Relaxed structures from a DFT study of WC (P-6m2); WC-type structure, in shear on (0001) along [2-1-10]

They can include metastable forms, forms that only their symmetry keeps from distorting, and reference structures, such as a clean host or a free molecule. Many lattices were held, and may come from another functional.

The crystal (WC), relaxed in r2SCAN with its shear strain held at 1.4% and its other strains free:
{"group": "C2", "cell": {"a": 2.912, "b": 5.044, "c": 2.836, "beta": 90.8}, "sites": [["C", "2b", 0, 0.6667, 0.5], ["W", "2a", 0, 0, 0]]}

The crystal (WC), relaxed in r2SCAN with its shear strain held at 3.5% and its other strains free:
{"group": "C2", "cell": {"a": 2.913, "b": 5.045, "c": 2.839, "beta": 92.0}, "sites": [["C", "2b", 0, 0.6669, 0.5], ["W", "2a", 0, 0.9998, 0]]}

The crystal (WC), relaxed in r2SCAN with its shear strain held at 7% and its other strains free:
{"group": "C2", "cell": {"a": 2.914, "b": 5.049, "c": 2.848, "beta": 94.0}, "sites": [["C", "2b", 0, 0.6676, 0.5], ["W", "2a", 0, 0.9991, 0]]}

The crystal (WC), relaxed in r2SCAN with its shear strain held at 10.5% and its other strains free:
{"group": "C2", "cell": {"a": 2.916, "b": 5.055, "c": 2.863, "beta": 95.97}, "sites": [["C", "2b", 0, 0.6687, 0.5], ["W", "2a", 0, 0.998, 0]]}

The crystal (WC), relaxed in r2SCAN with its shear strain held at 14% and its other strains free:
{"group": "C2", "cell": {"a": 2.92, "b": 5.065, "c": 2.883, "beta": 97.91}, "sites": [["C", "2b", 0, 0.6703, 0.5], ["W", "2a", 0, 0.9964, 0]]}

The crystal (WC), relaxed in r2SCAN with its shear strain held at 17.5% and its other strains free:
{"group": "C2", "cell": {"a": 2.927, "b": 5.076, "c": 2.905, "beta": 99.84}, "sites": [["C", "2b", 0, 0.672, 0.5], ["W", "2a", 0, 0.9947, 0]]}

The crystal (WC), relaxed in r2SCAN with its shear strain held at 21% and its other strains free:
{"group": "C2", "cell": {"a": 2.936, "b": 5.089, "c": 2.931, "beta": 101.72}, "sites": [["C", "2b", 0, 0.6741, 0.5], ["W", "2a", 0, 0.9926, 0]]}

The crystal (WC), relaxed in r2SCAN with its shear strain held at 28% and its other strains free:
{"group": "C2", "cell": {"a": 2.966, "b": 5.111, "c": 2.987, "beta": 105.41}, "sites": [["C", "2b", 0, 0.6781, 0.5], ["W", "2a", 0, 0.9885, 0]]}

The crystal (WC), relaxed in r2SCAN with its shear strain held at 26.25% and its other strains free:
{"group": "C2", "cell": {"a": 2.953, "b": 5.109, "c": 2.974, "beta": 104.49}, "sites": [["C", "2b", 0, 0.6773, 0.5], ["W", "2a", 0, 0.9894, 0]]}

The crystal (WC), relaxed in r2SCAN with its shear strain held at 24.5% and its other strains free:
{"group": "C2", "cell": {"a": 2.947, "b": 5.102, "c": 2.959, "beta": 103.58}, "sites": [["C", "2b", 0, 0.6761, 0.5], ["W", "2a", 0, 0.9905, 0]]}

The crystal (WC), relaxed in PBEsol with its shear strain held at 1.4% and its other strains free:
{"group": "C2", "cell": {"a": 2.9, "b": 5.022, "c": 2.828, "beta": 90.8}, "sites": [["C", "2b", 0, 0.6667, 0.5], ["W", "2a", 0, 0, 0]]}

The crystal (WC), relaxed in PBEsol with its shear strain held at 3.5% and its other strains free:
{"group": "C2", "cell": {"a": 2.9, "b": 5.023, "c": 2.831, "beta": 92.0}, "sites": [["C", "2b", 0, 0.6669, 0.5], ["W", "2a", 0, 0.9998, 0]]}

The crystal (WC), relaxed in PBEsol with its shear strain held at 7% and its other strains free:
{"group": "C2", "cell": {"a": 2.901, "b": 5.028, "c": 2.84, "beta": 94.0}, "sites": [["C", "2b", 0, 0.6677, 0.5], ["W", "2a", 0, 0.999, 0]]}

The crystal (WC), relaxed in PBEsol with its shear strain held at 10.5% and its other strains free:
{"group": "C2", "cell": {"a": 2.902, "b": 5.036, "c": 2.855, "beta": 95.97}, "sites": [["C", "2b", 0, 0.6688, 0.5], ["W", "2a", 0, 0.9978, 0]]}

The crystal (WC), relaxed in PBEsol with its shear strain held at 14% and its other strains free:
{"group": "C2", "cell": {"a": 2.905, "b": 5.046, "c": 2.875, "beta": 97.91}, "sites": [["C", "2b", 0, 0.6704, 0.5], ["W", "2a", 0, 0.9963, 0]]}

The crystal (WC), relaxed in PBEsol with its shear strain held at 17.5% and its other strains free:
{"group": "C2", "cell": {"a": 2.91, "b": 5.058, "c": 2.898, "beta": 99.83}, "sites": [["C", "2b", 0, 0.6722, 0.5], ["W", "2a", 0, 0.9944, 0]]}

The crystal (WC), relaxed in PBEsol with its shear strain held at 21% and its other strains free:
{"group": "C2", "cell": {"a": 2.917, "b": 5.073, "c": 2.923, "beta": 101.72}, "sites": [["C", "2b", 0, 0.6744, 0.5], ["W", "2a", 0, 0.9922, 0]]}

The crystal (WC), relaxed in PBEsol with its shear strain held at 24.5% and its other strains free:
{"group": "C2", "cell": {"a": 2.926, "b": 5.088, "c": 2.952, "beta": 103.57}, "sites": [["C", "2b", 0, 0.6767, 0.5], ["W", "2a", 0, 0.99, 0]]}

The crystal (WC), relaxed in PBEsol with its shear strain held at 28% and its other strains free:
{"group": "C2", "cell": {"a": 2.945, "b": 5.099, "c": 2.979, "beta": 105.42}, "sites": [["C", "2b", 0, 0.6788, 0.5], ["W", "2a", 0, 0.9879, 0]]}

The crystal (WC), relaxed in PBEsol with its shear strain held at 26.25% and its other strains free:
{"group": "C2", "cell": {"a": 2.933, "b": 5.095, "c": 2.966, "beta": 104.49}, "sites": [["C", "2b", 0, 0.6777, 0.5], ["W", "2a", 0, 0.9889, 0]]}

The crystal (WC), relaxed in PBEsol with its shear strain held at 23.05% and its other strains free:
{"group": "C2", "cell": {"a": 2.922, "b": 5.081, "c": 2.94, "beta": 102.81}, "sites": [["C", "2b", 0, 0.6757, 0.5], ["W", "2a", 0, 0.991, 0]]}

The crystal (WC), relaxed in RPBE with its shear strain held at 1.4% and its other strains free:
{"group": "C2", "cell": {"a": 2.933, "b": 5.081, "c": 2.858, "beta": 90.8}, "sites": [["C", "2b", 0, 0.6667, 0.5], ["W", "2a", 0, 0, 0]]}

The crystal (WC), relaxed in RPBE with its shear strain held at 3.5% and its other strains free:
{"group": "C2", "cell": {"a": 2.934, "b": 5.083, "c": 2.86, "beta": 92.0}, "sites": [["C", "2b", 0, 0.6669, 0.5], ["W", "2a", 0, 0.9998, 0]]}

The crystal (WC), relaxed in RPBE with its shear strain held at 7% and its other strains free:
{"group": "C2", "cell": {"a": 2.936, "b": 5.087, "c": 2.869, "beta": 94.0}, "sites": [["C", "2b", 0, 0.6676, 0.5], ["W", "2a", 0, 0.9991, 0]]}

The crystal (WC), relaxed in RPBE with its shear strain held at 10.5% and its other strains free:
{"group": "C2", "cell": {"a": 2.938, "b": 5.094, "c": 2.885, "beta": 95.97}, "sites": [["C", "2b", 0, 0.6688, 0.5], ["W", "2a", 0, 0.9979, 0]]}

The crystal (WC), relaxed in RPBE with its shear strain held at 14% and its other strains free:
{"group": "C2", "cell": {"a": 2.942, "b": 5.104, "c": 2.905, "beta": 97.91}, "sites": [["C", "2b", 0, 0.6703, 0.5], ["W", "2a", 0, 0.9963, 0]]}

The crystal (WC), relaxed in RPBE with its shear strain held at 17.5% and its other strains free:
{"group": "C2", "cell": {"a": 2.949, "b": 5.116, "c": 2.927, "beta": 99.83}, "sites": [["C", "2b", 0, 0.6721, 0.5], ["W", "2a", 0, 0.9946, 0]]}

The crystal (WC), relaxed in RPBE with its shear strain held at 21% and its other strains free:
{"group": "C2", "cell": {"a": 2.958, "b": 5.13, "c": 2.953, "beta": 101.72}, "sites": [["C", "2b", 0, 0.6742, 0.5], ["W", "2a", 0, 0.9924, 0]]}

The crystal (WC), relaxed in RPBE with its shear strain held at 24.5% and its other strains free:
{"group": "C2", "cell": {"a": 2.97, "b": 5.144, "c": 2.981, "beta": 103.58}, "sites": [["C", "2b", 0, 0.6764, 0.5], ["W", "2a", 0, 0.9903, 0]]}

The crystal (WC), relaxed in RPBE with its shear strain held at 28% and its other strains free:
{"group": "C2", "cell": {"a": 2.992, "b": 5.155, "c": 3.008, "beta": 105.43}, "sites": [["C", "2b", 0, 0.6784, 0.5], ["W", "2a", 0, 0.9883, 0]]}

The crystal (WC), relaxed in RPBE with its shear strain held at 26.25% and its other strains free:
{"group": "C2", "cell": {"a": 2.979, "b": 5.152, "c": 2.995, "beta": 104.5}, "sites": [["C", "2b", 0, 0.6774, 0.5], ["W", "2a", 0, 0.9892, 0]]}

The crystal (WC), relaxed in RPBE with its shear strain held at 22.94% and its other strains free:
{"group": "C2", "cell": {"a": 2.965, "b": 5.138, "c": 2.968, "beta": 102.76}, "sites": [["C", "2b", 0, 0.6753, 0.5], ["W", "2a", 0, 0.9913, 0]]}
